{"formula": "amorphous InGaZnO4 surface with 6.9 OH groups per nm²", "case": "band of the Ga-O stretch of OH bonded to Ga (the higher in wavenumber of 2 such; one mode per cell), supercell cross-section 1.2 nm²", "xc": "PBEsol", "remark": "such values missed their lab check in r2SCAN+rVV10; one small patch, and a learned potential made the glass", "harmonic wavenumber [cm-1]": 669}
{"formula": "AlMe2Cl adsorbed on hydroxylated tetragonal SrTiO3(001), SrO-ended, with 3.3 OH that bridge two Sr and 3.3 lattice OH per nm²", "case": "coverage 0.83 per nm², intact", "xc": "r2SCAN+rVV10", "remark": "not checked against measurements; partly dissociated, with a bond stretched by over 18%; the real surface's reconstruction is left out; counts from the monomer, though the vapour can be largely dimers; the surface is metastable, as it has a lower form", "adsorption energy (negative if bound) [eV]": -3.21}
{"formula": "V_O near the a-Al2O3/a-In3GaZn2O8 interface", "case": "6.6 Å into the amorphous In3GaZn2O8 from interface 2, total charge 0, reaction: the O vacancy + H2 → 2 H on its cations", "xc": "HISS", "remark": "one path at one site in one model; the H2 is bound to the site; an end point may not be fully relaxed; may include a change elsewhere in the stack; more than one step, with one saddle converged; not checked against measurements", "reverse barrier [eV]": 1.40}
{"formula": "the reaction AlH3(N(CH3)3)* → AlH3* + N(CH3)3* on Al-terminated RuAl(100) precovered with 14.9 Al per nm²", "case": "1.07 nm² cell", "xc": "harmonic transition-state theory on RPBE//rev-vdW-DF2", "remark": "a bond is so stretched that an adsorbate may be little more than its pieces; an adsorbed state may be short-lived; the barrier may be far too high, as the path may not begin at the reactant's lowest pose; the layer is metastable; only an estimate, as no saddle converged; may be too fast, as any rise to the separated fragments isn't counted", "log10 of the forward rate constant in s⁻¹ (200 °C)": 9.0, "log10 of the forward rate constant in s⁻¹ (300 °C)": 9.9, "log10 of the forward rate constant in s⁻¹ (400 °C)": 10.4}
{"formula": "Si(111) covered by 1 ML H (one per top Si atom)", "case": "etch step (*Si)SiF3 + H(g) → *Si• + SiHF3(g) (H• breaking the last Si-Si back bond), 1.15 nm^2 surface supercell", "xc": "rev-vdW-DF2//r2SCAN+rVV10", "remark": "r2SCAN+rVV10 missed its lab check on barriers; no saddle was found; semilocal DFT tends to lower or remove radicals' barriers", "overall barrier (largest rise from any state to a later one, desorption included) [eV]": 0.20}
{"formula": "pristine Ru(0001)", "case": "reaction MoO2Cl2 → MoO2Cl* + Cl* at a full inhibitor layer of bis(dimethylamino)dimethylsilane (bound by SiMe2(NMe2)2 → SiC6H17N2* + ½ H2; 1.9 per nm²), less one molecule per cell,, simulation cell cross-section 1.57 nm²", "xc": "rev-vdW-DF2//r2SCAN+rVV10", "remark": "not checked against measurements", "reaction energy (from the separated reactants to the adsorbed products) [eV]": -3.74}
{"formula": "nitrogen vacancy near the Al2O3/GaN(0001) interface", "case": "3.5 Å deep in GaN from interface 2, the N-polar (000-1) face of GaN in contact with Al2O3, 4-fold Ga coordinated", "xc": "HISS", "remark": "one site in one model; the same calculation in HSE06 missed its lab check", "transition level above valence band of GaN (+1/-1) [eV]": 3.59}
{"formula": "reaction of HF with Si(OH)(OSiH3)(NHSiH3)2 in water to give SiH3(NH2) and SiF(OH)(OSiH3)(NHSiH3)", "case": "undissociated solutes at 1 mol L⁻¹ in pure water, no explicit solvent molecules", "xc": "ωB97M-V/C-PCM//B3LYP-D4", "remark": "checked against only a few measurements", "Gibbs energy of reaction at 25 °C [kJ/mol]": -71.9}
{"formula": "the gas-phase dissociation TaHCl2 → TaHCl + Cl", "xc": "B2GP-PLYP-D3(BJ)//ωB97X-D3(BJ)", "remark": "not checked against measurements; a ground state's spin is unsure", "bond dissociation energy at 0 K [eV]": 5.33}
{"formula": "amorphous In-Ga-Zn-O (In:Ga:Zn = 1:2:1)", "case": "In atom (bonded to 5 O; 3.91 Å from the defect) at an O vacancy (charge 0; the missing O was bonded to 3 Ga; nearest metals Ga at 1.6 Å, Ga at 1.8 Å, Ga at 2.4 Å, Zn at 2.7 Å and Ga at 3.5 Å)", "xc": "r2SCAN", "remark": "not checked against measurements; a learned potential made the glass; with the core hole its sign may differ", "initial-state In 1s binding-energy shift (relative to its element's mean in the defect-free film) [eV]": 0.28, "initial-state In 1s binding-energy shift (relative to the same atom without the defect) [eV]": 0.13}
{"formula": "SiO2 in the amorphous state", "case": "one Cl2 molecule, TS geometry at one supercell's bottleneck, ringed by 9 Si and 9 O atoms and centred 2.17 Å from the nearest atom of the empty host, with a closest Cl–O contact of 2.71 Å", "xc": "r2SCAN+rVV10", "remark": "a learned potential made the glass", "Bader charge of the molecule [e]": 0.02, "bond length in the molecule [Å]": 1.983, "largest displacement of an atom of the glass [Å]": 0.59, "strain energy of the glass [eV]": 0.81}
{"formula": "reaction Ru(C2H4)(CO)4(g) + e⁻ → Ru(CO)4⁺(g) + C2H4(g) + 2e⁻", "xc": "r2SCAN-D4//ωB97X-D3(BJ)", "remark": "not checked against measurements", "thermochemical threshold energy at 0 K [eV]": 8.97}
{"formula": "Ni(C2H5)Cl* → Ni(C2H4)Cl* + H* on Al/Ni-terminated NiAl(110)", "xc": "harmonic transition-state theory on RPBE//rev-vdW-DF2", "remark": "the barrier may be too low, as DFT didn't follow the whole path", "log10 of the forward rate constant in s⁻¹ (200 °C)": 8.1, "log10 of the forward rate constant in s⁻¹ (300 °C)": 9.0, "log10 of the forward rate constant in s⁻¹ (400 °C)": 9.5, "log10 of the backward rate constant in s⁻¹ (300 °C, per site at unit coverages)": 7.2}
{"formula": "w-AlN", "case": "Ge substituting for N (Ge_{N}), overall spin moment 2 μB when the defect charge is +1, 1 μB when it is 0", "xc": "DD-r2SCAN", "transition level above valence band (+1/0) [eV]": 2.81, "transition level below conduction band (+1/0) [eV]": 3.84}
{"formula": "atomic O adsorbed on hydroxylated MgO(111), with 13.1 bridging OH per nm²", "case": "areal density of adsorbates: 1.09 nm⁻²", "xc": "HSE06-D3//r2SCAN+rVV10", "remark": "not checked against measurements; at best metastable, as a reacted form is lower in r2SCAN+rVV10", "adsorption energy (negative if bound) [eV]": -0.81, "adsorption energy (against half a free O2 molecule) [eV]": 1.91}
{"formula": "CBr2 + Cl⁺ + 2e⁻ channel in the electron ionization of gas-phase CClBr2", "xc": "PBE0-D3(BJ)//ωB97X-D3(BJ)", "remark": "not checked against measurements", "thermochemical threshold energy at 0 K [eV]": 16.14}